DFT results

Formula	System	Theory	Remark	Transition level above valence band of Si (-1/-2) [eV]
a Si vacancy with added H near the interface of HfO2/SiO2 on Si(001)	3.0 Å into the Si from interface 1, the upper (001) face of Si against SiO2	r²SCAN	one site in one model; one charge is only metastable; the same calculation in HSE06 missed its lab check	0.93
silicon vacancy (V_Si) in the vicinity of the Si(111)-SiO<sub>2</sub> interface	site with 4 bonded Si neighbours, 4.9 Å into Si from interface 1	r²SCAN	one site in one model; one charge is only metastable; a nearby site is lower; a lower state of another sort isn't counted; the defect moves or rebonds away from this site; the same calculation in HSE06 missed its lab check	0.93